RPBE//rev-vdW-DF2 gives SiHCl* → SiH* + Cl* on Rh(211) (remark: not checked against measurements) a reaction energy (each species adsorbed separately) of -1.22 eV.
optB88-vdW//r²SCAN+rVV10 predicts that the reaction [C4H4N]* + MoO2Cl2 → Cl* + [C4H4N]MoO2Cl* at a full inhibitor layer of pyrrole (bound by pyrrole → C4H4N* + ½ H2; 3.9 per nm²) on bare TiN(100) (1.78 nm² cell) (remark: not checked against measurements; other bonds change too) has a reaction energy (from the separated reactants to the adsorbed products) of -1.73 eV.
r²SCAN+rVV10//rev-vdW-DF2 predicts that CHCHO* → C2H2* + O* on Ni(111) (remark: not checked against measurements) has a reaction energy (each species adsorbed separately) of -0.72 eV.
rev-vdW-DF2 gives BHF* → BF* + H* on Mo(110) (remark: not checked against measurements) a reaction energy (each species adsorbed separately) of -0.26 eV.
optB88-vdW//rev-vdW-DF2 gives the reaction EtCpH* → (EtCp)* + H* on Co(0001) (EtCpH: 1-ethylcyclopentadiene) (remark: not checked against measurements) a reaction energy (each species adsorbed separately) of -0.55 eV.
r²SCAN+rVV10//rev-vdW-DF2 predicts that the surface reaction SiI3N(C(CH3)(NCH(CH3)2))(CH(CH3)2)(ads) → iPr-amd(ads) + SiI3(ads) on the Ni/Si termination of NiSi(111) (iPr-amd: N,N'-diisopropylacetamidinate) (remark: not checked against measurements; a lower, chelated state may have been missed) has a reaction energy (each species adsorbed separately) of -2.67 eV.
optB88-vdW//r²SCAN+rVV10 gives the reaction [C6H5N]H* + Hf(NEtMe)4 → [C6H5N]Hf(NEtMe)3* + HNEtMe (Hf(NEtMe)4 = tetrakis(ethylmethylamido)hafnium) at a full inhibitor layer of aniline (bound by aniline + OH* → C6H6N* + H2O; 4.2 per nm²) on OH-terminated amorphous HfO2 (6.7 OH nm⁻²) (1.19 nm² cell) (remark: not checked against measurements; one patch of a glass that a learned potential made) a reaction energy (from the separated reactants to the adsorbed products) of 1.32 eV and a reaction energy (from the separated reactants to the separated products) of 0.89 eV.
RPBE//rev-vdW-DF2 predicts that the elementary step CHC(O)CHCC(C)CC* + O* → CCC(C)CCHC(C)O* + OH* on Ru(10-11) (remark: not checked against measurements) has a reaction energy (each species adsorbed separately) of 0.13 eV.
ωB97M-V//r²SCAN+rVV10 gives the reaction NH2* + benzaldehyde → N=C7H6* + H2O on a-Si3N4 surface bearing 4.3 NH2 groups and 4.3 NH groups per nm² (1.16 nm² cell) (remark: not checked against measurements; its edge-sharing tetrahedra may be unusually reactive; one patch of a glass that a learned potential made; the slab has a lower form) a reaction energy (from the separated reactants to the adsorbed products) of -0.77 eV, a reaction energy (from the separated reactants to the separated products) of -0.18 eV and a desorption energy of the gaseous product of 0.59 eV.
r²SCAN+rVV10//rev-vdW-DF2 gives acac loss from adsorbed SiClOC(CH3)(CHC(CH3)(O)), giving acac* + SiCl*, on Co/Si-terminated CoSi(100) (acac: acetylacetonate) (remark: not checked against measurements; the slab's lower magnetic state isn't used) a reaction energy (each species adsorbed separately) of 0.42 eV.
r²SCAN+rVV10 predicts that the reaction Hthd → C11H19O2* + H* (in which further bonds part too; Hthd = 2,2,6,6-tetramethyl-3,5-heptanedione (enol)) on bare W(110) surface (1.48 nm² cell) (remark: not checked against measurements; other bonds change too) has a reaction energy (from the separated reactants to the adsorbed products) of -3.73 eV.
rev-vdW-DF2 predicts that CHCHCHCCHCHO* → CHCHCHCCHCO* + H* on Ir(111) (remark: not checked against measurements) has a reaction energy (each species adsorbed separately) of -0.49 eV.